DFT results

We ran PBEsol on InGeBi [Cm] and found that its bulk modulus B0 is 51 GPa.

When Sr₂AuSbO₆ [C2/m] (using the Sr₂AuBiO₆ cell parameters) is calculated with PBEsol, the bulk modulus B0 is 89 GPa.

When Co₃Ni₃Ge₂Si₄ [Pm] is calculated with MACE-MPA-0 (machine-learned potential), the bulk modulus B0 is 174 GPa.

When KAuCdTe₂ [P2/c] is calculated with r2SCAN, the bulk modulus B0 is 17 GPa.

We ran PET-MAD-S 1.6 (machine-learned potential) on fcc aluminium and found that its bulk modulus B0 is 83 GPa. Experiment gives it a bulk modulus of 70 GPa (typical value).

We ran MACE-MPA-0 (machine-learned potential) on Ti₂Zn₃Al₃ [Pmmm] and found that its bulk modulus B0 is 119 GPa.

When Mo₂IrCo₅ [Amm2] is calculated with PET-OMat-S (machine-learned potential), the bulk modulus B0 is 242 GPa.

We ran SevenNet-0 (machine-learned potential) on CoNi₂Ga₃ [P4/mmm] and found that its bulk modulus B0 is 158 GPa.

When Zr₄PtIn₂Ga [I4mm] is calculated with PET-MAD-S 1.6 (machine-learned potential), the bulk modulus B0 is 98 GPa.

We ran PBEsol on Gd2Ag2In [P4/mbm] (on the lattice of Gd2Ni2In) and found that its bulk modulus B0 is 161 GPa.

We ran PBEsol on La₂FeIr₄Pb₃ [P4̄m2] and found that its bulk modulus B0 is 128 GPa.

We ran PET-OMAD-S (machine-learned potential) on Pb₄SnSTe₄ [R3̄m] and found that its bulk modulus B0 is 42 GPa.

When Ni₂AgCu₃ [P4/mmm] is calculated with EAM (force field) (remark: doubtful: it relaxed to a cell whose proportions differ from the given one's by over 8%), the bulk modulus B0 is 114 GPa.

When Al₃NP₂ [P3m1] (using the Ga₃NP₂ cell parameters) is calculated with r2SCAN, the bulk modulus B0 is 99 GPa.

We ran PET-OMAD-S (machine-learned potential) on Ti4CdC3 [P63/mmc] and found that its bulk modulus B0 is 146 GPa.

When Ti2V2C3 [R3m] is calculated with MACE-MPA-0 (machine-learned potential), the bulk modulus B0 is 224 GPa.